{"formula": "the second intermediate in the aqueous cleavage of the Si-N bond of Si(NH2)(OH)2-NH2 (a cluster model of silicon nitride) by H3PO4", "case": "3 further explicit waters, etchant at 1 mol/L, associative path; at this point: adduct", "xc": "ωB97M-V/SMD//B3LYP-D4", "Si-N Wiberg bond order (bond to the leaving group)": 0.77, "intrinsic atomic orbital charge on the leaving N [e]": -1.01}
{"formula": "first transition state for breaking the Si-N bond of the cluster SiF3-N(SiH3)2 (modelling silicon nitride) by acid hydrolysis with H3O⁺ in water", "case": "2 further explicit waters, etchant at 1 mol/L, associative path; at this point: Si-O forms", "xc": "ωB97M-V/SMD//B3LYP-D4", "Si-N Wiberg bond order (bond to the leaving group)": 0.82, "intrinsic atomic orbital charge on the central Si [e]": 2.03, "intrinsic atomic orbital charge on the leaving N [e]": -1.35, "Si-O Wiberg bond order (forming bond)": 0.14}
{"formula": "fourth transition state in the aqueous cleavage of the Si-N bond of SiF3-NHSi(CH3)3 (a cluster model of SiCN) by acid hydrolysis with H3O⁺", "case": "3 further explicit waters, etchant at 1 mol/L, associative path; at this point: Si-N breaks and H transfer", "xc": "ωB97M-V/SMD//B3LYP-D4", "Si-N Wiberg bond order (bond to the leaving group)": 0.09, "intrinsic atomic orbital charge on the central Si [e]": 2.11, "intrinsic atomic orbital charge on the leaving N [e]": -1.01}